First-principles data

Ge2MgN4Sn in Cm, P = 5 GPa
functional: GGA-PBEsol
remark: doubtful
harmonic average of the effective mass of holes over crystal directions: 0.742 mₑ

CaPbTi2O6 (calcium lead titanium oxide) in P4/mmm
functional: GGA-PBE
remark: doubtful
harmonic average of the effective mass of holes over crystal directions: 1.438 mₑ

barium aluminum tantalate in P4/mmm, +5.4% shear, axes [100] and [001]
functional: r²SCAN
remark: doubtful
harmonic average of the effective mass of holes over crystal directions: 1.533 mₑ

Ba2Al4AsP3 in P21, -0.5% uniaxial strain along [100]
functional: PBE+D4
harmonic average of the effective mass of holes over crystal directions: 0.642 mₑ
strain-induced change in total energy: 0.117 meV/atom
uniaxial tensile stress (negative in compression): -0.311 GPa

AuScCl4 in C2/m
functional: GGA-PBE
harmonic average of the effective mass of holes over crystal directions: 1.709 mₑ

GeIn4O8 in C2/m
functional: LDA
remark: doubtful
harmonic average of the effective mass of holes over crystal directions: 4.245 mₑ

MgCdZn2Te4 (magnesium cadmium zinc telluride) in Cm
functional: LDA
harmonic average of the effective mass of holes over crystal directions: 0.181 mₑ

LiLaSn2O6 (lithium lanthanum tin oxide) in Pmm2
functional: PBE+D3(BJ)
remark: doubtful
harmonic average of the effective mass of holes over crystal directions: 1.839 mₑ